First-principles data

Formula, Symmetry, Case, Functional, Remark, Result, experimental value
tetragonal SnGeSi14, "P-42m, no. 111", "gallium substitutional on silicon (site 5 of 5), 1 out of 28", PW91, doubtful: it includes the strain energy of another functional's geometry, ΔE_sub 0.4 eV, -
cubic nickel disilicide (NiSi2), "Fm-3m, no. 225", "neutral nickel vacancy, 24-atom host supercell", GGA-PBE, -, mean radial displacement of the defect's first coordination shell (positive outward) -0.084 Å; maximum host-atom displacement 0.158 Å, -
C54 titanium disilicide, -, "(001)-oriented surface, t_film = 4.3 Å", GGA-PBEsol, -, surface formation energy 2.1 J/m^2, -
monoclinic Mg3ZnO4, "C2/m, no. 12", "(010)-oriented surface, t_film = 4.5 Å", HSE, -, calculated band gap 2.1 eV, -
2H-lead iodide, -, "two-dimensional crystal, 4-layer stack", PBE+D3(BJ), without LO-TO splitting, highest Γ-point phonon frequency 125 cm-1, -
triclinic InGa4AlP6, "P1, no. 1", "neutral antisite gallium on the phosphorus sublattice (site 2 of 6), 24-atom host supercell", GGA-PBEsol, -, mean radial displacement of the defect's first coordination shell (positive outward) 0.068 Å; maximum host-atom displacement 0.164 Å, -
magnesium oxide (MgO), -, "(001)-oriented surface, t_film = 6.3 Å", GGA-PBEsol, -, ionization potential 5.3 eV, MgO (Fm-3m): ionisation energy 6.7 eV (MIES)
monoclinic Al6P3As2Sb, "C2, no. 5", -, LAK, doubtful: it includes the strain energy of another functional's geometry, formation enthalpy -0.6 eV/atom, -